bixbyite In2O3 (Ia-3), complex formed by a substitutional F impurity at the O site and a substitutional Zn impurity at the In site (FO–ZnIn), charge +1, spin 1/2, on the In site with 6 O at a mean 2.19 Å, about C1 symmetry, nucleus: In with 6 O at 2.17 to 2.22 Å, 2.22 Å from the atom with the most spin
functional: PBEsol on HSE06 geometries
remark: the isotropic part lacks core polarization
A_iso(¹¹⁵In): -65.3 MHz
anisotropic ¹¹⁵In hyperfine interaction constant b (A∥ = a + 2b): 0.69 MHz